DFT results

## Cu₂O(100) with 5.6 bridging OH per 100 Å² (model for the native oxide on copper), reaction O-H* + TiCl4 → O-TiCl3* + HCl, 1.43 nm² cell
optB88-vdW//r2SCAN+rVV10 results
remark: r2SCAN+rVV10 missed its lab check on barriers; includes a rearrangement of the surface
energy barrier with respect to the adsorbed state: 0.50 eV